Simulation summary

| formula | symmetry | method | result |
|---|---|---|---|
| Ba2Ga2H9F | R3 | DFT (PBE) | V/N 14 A^3/atom |
| Ba2AcN2I | Pc | r2SCAN meta-GGA | ε_inf 6.16; lowest optical phonon frequency at Γ 30 cm⁻¹; highest phonon frequency at Γ with the non-analytical term correction 434 cm⁻¹; average frequency of the IR-active modes 70 cm⁻¹ |
| defect chalcopyrite CdIn2Se4 | I-4 | r2SCAN+rVV10 | magnetic moment per atom 0.0 μB/atom |
| AuSnSb7 | P3m1 | r2SCAN meta-GGA | magnetic moment per atom 0.0 μB/atom |
| SrMg4Sb2Te2 | R-3m | r2SCAN+rVV10 | electron effective mass 0.38 mₑ |
| Cs2NaRhF6 | P6_3mc | r2SCAN+rVV10 | V/N 17 A^3/atom |
| SrLaSi3 | Cmcm | r2SCAN meta-GGA | density 4.31 g/cc; ΔE vs. competing phases 75 meV/atom; cohesive energy (E_coh) 4.51 eV per atom; electronic DOS g(EF) 0.63 per eV per atom |
| Cd(OH)2 | P-3m1 | HSE06 hybrid DFT | calculated Eg^dir 3.83 eV |
| needle-like SrHfSe3 | Pnma | r2SCAN+rVV10, averaged at 300 K | average hole effective mass 0.44 mₑ |
| TcOsAl2 | P4/nmm | DFT (PBEsol) | ρph(300 K) along the most conductive axis 19.89 μΩ cm; ρ_max/ρ_min over crystal directions 6.32; phonon contribution to the electrical resistivity at 77 K (Ziman formula) 3.90 μΩ cm; temperature coefficient of resistivity (TCR) due to electron-phonon scattering at 300 K 0.374 % per K; electron mean free time in the Drude model at 300 K 13.8 fs; Drude plasma frequency ωp from PBEsol 3.59 eV |
| NaSnTe2 | R-3m | DFT (PBE) | V/N 32 A^3/atom |
| ScNbMo2Ga | P4/nmm | r2SCAN meta-GGA | density 7.61 g/cc; ΔE vs. competing phases 147 meV/atom; cohesive energy (E_coh) 5.11 eV per atom; electronic DOS g(EF) 0.65 per eV per atom |
| A15 Mo3Al | - | linear response in PBEsol | electron-phonon coupling parameter λel-ph 0.29 |
| Hg2Mo2O7 | P-1 | HSE06 hybrid DFT | calculated Eg^dir 3.03 eV |
| NaMn2SbS | P4mm | r2SCAN meta-GGA | splitting between the top two valence bands at the VBM 0.00 eV; smallest vertical gap to the next band up among states near the conduction band edge 0.00 eV; minimum energy spacing between the highest and second-highest valence bands near the band edge 0.00 eV |
| Li2PtP | R3m | r2SCAN meta-GGA | ρph(300 K) along the most conductive axis 13.32 μΩ cm |